DFT results

r2SCAN+rVV10 + harmonic transition-state theory on rescaled rev-vdW-DF2 geometries and vibrations run on outward hopping of atomic oxygen at Si-terminated tetragonal MoSi₂(112), 9.7 O/nm² adlayer (8 per cell), initial state: weakest-bound atom at its most stable site up to 2.15 Å deep, final state: at its most stable surface site, others adsorbed throughout (remark: not checked against measurements; the layer reconstructs the surface, and other reconstructions may be lower; a whole plane shifted sideways, so it may depend on the slab's size; metastable, as a structure with a displaced host atom lies over 1 eV lower) finished: log₁₀ rate constant (s⁻¹) at 200 °C = 8.5, log₁₀ rate constant (s⁻¹) at 300 °C = 9.3, log₁₀ rate constant (s⁻¹) at 400 °C = 9.9
r2SCAN+rVV10 run on Ru(0001), with a quarter layer of O in hcp hollows (2×2), band of the antisymmetric W-F stretch of F bonded to Ru and W (one mode per cell) at the reacting site after the step WF6 → WF5* + F*, simulation cell of 1.0 nm² (remark: the product may have lower forms) finished: d_avg of the bonds involved in the stretching mode = 1.967 Å, interatomic force constant along the bond axis, from the Cartesian Hessian = 9.8 eV/Å²
r2SCAN+rVV10//rev-vdW-DF2 run on Al-covered Rh(100) surface (atomic Al adlayer), A = 1.16 nm² (remark: not checked against measurements) finished: mean formation energy per adsorbate at 0.9 per nm², against Al(s) = -1.82 eV, mean formation energy per adsorbate at 3.4 per nm², against Al(s) = -1.84 eV, mean formation energy per adsorbate at 5.2 per nm², against Al(s) = -1.82 eV, mean formation energy per adsorbate at 6.9 per nm², against Al(s) = -1.82 eV, mean formation energy per adsorbate at 8.6 per nm², against Al(s) = -1.78 eV, mean formation energy per adsorbate at 10.3 per nm², against Al(s) = -1.73 eV
r2SCAN meta-GGA run on TiAl3 (I4/mmm), S migration by the interstitial mechanism, at the highest saddle for diffusion within the (001) plane, S next to 5 Al and 2 Ti, host Al displaced off the lattice sites finished: net Bader charge of sulfur = -2.04 e, S Bader volume = 21.1 Å^3